NiCoZr4 (I422)
functional: PBEsol
electronic DOS in a window of about ±0.4 eV centered on the Fermi energy: 1.171 states/eV per atom
frequency of the highest optical mode at Γ in the computed cell: 216.7 cm-1
mixing energy relative to Zr2Co and Zr2Ni in the I4/mcm structure: 0.465 meV atom⁻¹

ZnZrHfN (C2/m)
functional: PBEsol
electronic DOS in a window of about ±0.4 eV centered on the Fermi energy: 0.433 states/eV per atom
arithmetic mean of the Voigt and Reuss shear moduli: 74.67 GPa
VRH Young's modulus: 191.1 GPa
frequency of the highest optical mode at Γ in the computed cell: 574.9 cm-1
mixing energy relative to Hf2ZnN and Zr2ZnN in the R-3m structure: -8.975 meV atom⁻¹
ν_VRH: 0.279

ScCa2Se3 (C2/m)
functional: r²SCAN-L
electronic DOS in a window of about ±0.4 eV centered on the Fermi energy: 0.459 states/eV per atom

GaIn5S8 (I-4), 4 GPa
functional: LDA
electronic DOS in a window of about ±0.4 eV centered on the Fermi energy: 0.227 states/eV per atom

WNbVC3 (I4mm)
functional: r²SCAN
electronic DOS in a window of about ±0.4 eV centered on the Fermi energy: 0.492 states/eV per atom
frequency of the highest optical mode at Γ in the computed cell: 748.3 cm-1

Co9MoV2 (P-3m1)
functional: PBEsol
electronic DOS in a window of about ±0.4 eV centered on the Fermi energy: 0.954 states/eV per atom
arithmetic mean of the Voigt and Reuss shear moduli: 170.1 GPa
VRH Young's modulus: 425.4 GPa
frequency of the highest optical mode at Γ in the computed cell: 315.4 cm-1
mixing energy relative to VCo3 and MoCo3 in the Pm-3m structure: -0.798 meV atom⁻¹
ν_VRH: 0.250

HfZr5N6 (P4/mmm)
functional: r²SCAN
electronic DOS in a window of about ±0.4 eV centered on the Fermi energy: 0.312 states/eV per atom

Os6Mo2CrSi3 (Immm), in the CrMo2Fe6Si3 lattice
functional: LDA
electronic DOS in a window of about ±0.4 eV centered on the Fermi energy: 0.634 states/eV per atom
spin polarization ratio near the Fermi energy: 10.66 %
largest on-site spin moment: 1.216 μ_B